DFT results

PBEsol gives amorphous WSi2 (melt-quenched) (remark: not fully relaxed; a learned potential made the glass) a typical nearest-neighbor distance rNN among W atoms of 2.90 Å, a typical distance from W to its nearest Si neighbor of 2.47 Å and a typical nearest-neighbor distance rNN among Si atoms of 2.46 Å.